RPBE predicts that Ca grain-boundary diffusion in fcc Rh along the Σ5 (310)[001] symmetric tilt boundary (remark: the same calculation in r2SCAN missed its lab check) has a relative stability of substitutional Ca (energy above the lowest-energy Ca state there) of 0.00 eV, an energy of the Ca_Rh–v_Rh pair above the most favourable Ca configuration there of 0.49 eV and a relative energy of the Ca interstitial or interstitialcy, referenced to the most stable Ca state there of 0.79 eV.